Calculated properties

Within r2SCAN on HSE06 geometries, a Ge-on-Al substitution next to a Mg-on-Al substitution in alpha-Al2O3 (charge -1, spin 1/2, about C3 symmetry, nucleus: Al with 6 O at 1.83 to 1.99 Å, 2.83 Å from the atom with the most spin, mean of 3 alike) (remark: this charge is never the stable one; the isotropic part lacks core polarization) is found to have an a_iso(²⁷Al) of -4.07 MHz and an axial part b of the aluminum-27 hyperfine interaction (A∥ = A_iso + 2b) of 0.47 MHz.

A C-on-N substitution next to a Mg-on-Al substitution in wurtzite AlN (charge +1, spin 1/2, about C1 symmetry, nucleus: Al with 4 N at 1.87 to 1.96 Å, 2.91 Å from the atom with the most spin) was studied in HSE06 (remark: this charge is never the stable one; the isotropic part lacks core polarization), where its a_iso(²⁷Al) equals 38.5 MHz and its axial part b of the aluminum-27 hyperfine interaction (A∥ = A_iso + 2b) equals 3.78 MHz.